First-principles data

Within PBEsol (partly with r²SCAN force constants) + T-matrix and Boltzmann transport, interstitial F in 4H-silicon carbide (4H polytype, charge -1, no free-carrier scattering, 1e20 defects/cm³) (remark: the same calculation in r2SCAN missed its lab check on dopants that give free carriers; the defect's scattering is probably a little low; from a small supercell, whose images affect the defect strongly) is found to have a mean phonon-defect scattering rate from the force-constant change alone (2 THz) of 0.11 ns⁻¹, a mean phonon-defect scattering rate from the force-constant change alone (3 THz) of 0.53 ns⁻¹, a mean phonon-defect scattering rate from the force-constant change alone (4 THz) of 1.6 ns⁻¹, a mean phonon-defect scattering rate from the force-constant change alone (6 THz) of 7.6 ns⁻¹, a mean phonon-defect scattering rate from the force-constant change alone (8 THz) of 28 ns⁻¹ and a mean phonon-defect scattering rate from the force-constant change alone (12 THz) of 26 ns⁻¹.